When a pair made of the H interstitial and Zr-site Al (Hᵢ–Al(Zr)) in baddeleyite (ZrO₂) (charge -1, spin 1/2, about C1 symmetry, nucleus: O with 4 Zr at 2.16 to 2.28 Å, 2.18 Å from the atom with the most spin) is calculated with HSE (remark: this charge is never the stable one), the smallest-magnitude principal value of the ¹⁷O hyperfine tensor is 5.93 MHz, the oxygen-17 hyperfine interaction tensor eigenvalue with the middle absolute value is 8.09 MHz, the ¹⁷O HFC principal value Aii (greatest in magnitude) is -11.5 MHz and the A_iso^core(¹⁷O) is 3.02 MHz.